According to a collision-limit estimate on r2SCAN-D4//PBE0-D3(BJ) with Lindemann falloff, the gas-phase reaction Rh(MeCp)(chd) → Rh(MeCp) + chd (chd: 1,3-cyclohexadiene) (remark: not checked against measurements; the products need a change of spin) has a log₁₀ kub (s⁻¹), upper bound at T = 300 °C and p(N2) = 100 Pa of -11.3.
According to optB88-vdW//rev-vdW-DF2, SiClN(CH3)2 adsorbed on Si-terminated tetragonal WSi2(112) (remark: the same calculation in rev-vdW-DF2 missed its lab check) has a formation energy with respect to gaseous CH4, NH3, SiH4, HCl and H2 of -0.56 eV.
According to HSE06 (partly with r2SCAN force constants) + T-matrix and Boltzmann transport, the point defect Ga(C) in 3C-carborundum (-1 charge state, excluding phonon scattering by free carriers) (remark: the same calculation in r2SCAN missed its lab check on dopants that give free carriers; the defect's scattering is probably a little low; may not be converged in the phonon mesh) has a κ_lat(300 K) at a defect concentration of 1×10¹⁷ cm⁻³ of 537 W/mK, a κ_lat(300 K) at a defect concentration of 1×10¹⁸ cm⁻³ of 508 W/mK, a κ_lat(300 K) at a defect concentration of 1×10¹⁹ cm⁻³ of 398 W/mK and a κ_latt(300 K) at a defect concentration of 1×10²⁰ cm⁻³ of 213 W/mK.
At the scalar-relativistic r2SCAN level, a pair of neutral Br and Sn atoms in vacuum (spin-polarized (unrestricted), lowest state found) shows a 2M_S at R = 0.8 Å of 1, a 2M_S at R = 0.9 Å of 1, a 2M_S at R = 1 Å of 1, a 2M_S at R = 1.1 Å of 1, a 2M_S at R = 1.2 Å of 1 and a 2M_S at R = 1.3 Å of 1.
According to scalar-relativistic MP2, a pair of neutral Y and Hf atoms in vacuum (pair energy minus the sum of the isolated-atom energies, lowest state found) (remark: not checked against measurements; lacks spin-orbit coupling, which matters here) has a potential energy of interaction with the atoms 1.1 Å apart of 137.3 eV, a potential energy of interaction with the atoms 1.2 Å apart of 88.12 eV, a potential energy of interaction with the atoms 1.3 Å apart of 56.72 eV, a potential energy of interaction with the atoms 1.4 Å apart of 36.44 eV, a potential energy of interaction with the atoms 1.5 Å apart of 22.98 eV and a potential energy of interaction with the atoms 1.8 Å apart of 4.389 eV.
According to RPBE ΔSCF on r2SCAN+rVV10 geometries, a C atom (in C8H10O2Ru; bonded to 3 H and C; one of 2 alike) of the adsorbed product of the step Ru(dmbd)(CO)3 → Ru(dmbd)(CO)2* + CO* (dmbd = 2,3-dimethylbutadiene) on clean Rh(111) (adsorbed at an areal density of 1.01/nm²) (remark: not checked against measurements; the product may have lower forms; a charge-transfer final state, so the main line may lie higher) has a core-level C 1s binding-energy shift (relative to C bonded to 3 H and C in gaseous Ru(dmbd)(CO)3, after adding the adsorbate-free surface's work function) of -1.50 eV.
At the DLPNO-CCSD(T)/CBS//B3LYP-D4 plus ωB97M-V/SMD solvation level, Si-Si bond cleavage in SiH(SiH3)F-SiH3 (a cluster model of silicon) by OH⁻ in aqueous solution (microsolvated by 3 extra waters, 1 mol/L etchant, associative route, not the most favorable path found) (remark: this method missed its lab check) shows a ΔG‡ at 25 °C (maximum rise in G from the reactants or any prior minimum) of 42.2 kJ/mol.
At the ωB97M-V/SMD//B3LYP-D4 level, the reaction HF + Si(SiH3)2(OSiH3)2 → SiF(SiH3)(OSiH3)2 + SiH4 in aqueous solution (pure water as a continuum only, non-dissociated solutes at 1 mol/L) (remark: checked against only a few measurements; the continuum hydrates HF too weakly) shows a Gibbs free energy of reaction at 25 °C of -164.1 kJ/mol and a change in electronic energy on reaction of -157.4 kJ/mol.